Computed values

Crystal & System & Theory & Remark & Energy relative to the polar Pca21 film [meV per formula unit] \\
\hline
La-substituted Pbca HfO2 (antipolar orthorhombic), La/(all cations) = 6.25%, compensating O vacancy site fraction = 1.56% & clamped to the polar phase's (111) plane at +1% biaxial strain, in its own lowest orientation, one quasi-random Hf30La2O63 cell & DFT (r2SCAN) & not checked against measurements & -8.5 \\
antipolar orthorhombic (Pbca) ZrO2 doped with 12.5 cat.% Ce & clamped to the polar phase's (001) plane at +2% biaxial strain, in its own lowest orientation, one quasi-random Zr28Ce4O64 cell & DFT (LDA) & not checked against measurements & -11.1 \\
P21/c monoclinic phase of ZrO2 with La dopants at 6.25% of cation sites and charge-neutralizing O vacancies at 1.56% of sites & clamped to the polar phase's (111) plane at +2% biaxial strain, in its own lowest orientation, one quasi-random Zr30La2O63 cell & DFT-PBEsol & not checked against measurements & -8.3 \\
P42/nmc tetragonal ZrO2, Sc on 12.5% of cation sites, compensating O vacancies on 3.12% of O sites & clamped to the polar phase's (001) plane at -2% biaxial strain, in its own lowest orientation, one quasi-random Zr28Sc4O62 cell & r2SCAN+rVV10 & this method missed its lab check; the polar phase is strongly distorted & -28.4 \\